Simulation summary

[HSE06] ZrS (P6_3/mmc): calculated bandgap energy = 0.00 eV [experiment: ZrS (NaCl type, Fm-3m): band gap 0 eV (a metal, no gap)]